Calculated properties

With r²SCAN+rVV10 on rescaled r²SCAN geometries, we obtain for argon trapped by the aluminum vacancy in cubic AuAl$_2$ in Fm-3m (Ar next to 4 Au and 6 Al) (remark: not checked against measurements) an interstitial Ar–vacancy binding energy without zero-point correction (positive = attractive) of 2.88 eV and a trapping energy of interstitial argon at the vacancy (positive if trapping is favourable, including r2SCAN zero-point energy) of 2.89 eV.
Calculations on Ar trapped at a vacancy of Ir in IrAl in Pm-3m (Ar next to 8 Al and 6 Ir) with PBEsol on rescaled r²SCAN geometries (remark: not checked against measurements; the real crystal is probably full of vacancies, unlike this ideal one; the small cell strains the interstitial, raising its energy) yield an interstitial Ar–vacancy binding energy without zero-point correction (positive = attractive) of 6.83 eV and a trapping energy of interstitial argon at the vacancy (positive if trapping is favourable, including r2SCAN zero-point energy) of 6.85 eV.